crystal, symmetry, method, (ρλ)_c [10⁻¹⁶ Ω m²]
SnAu2, "P4/nmm, tetragonal", GGA-PBEsol, 10.27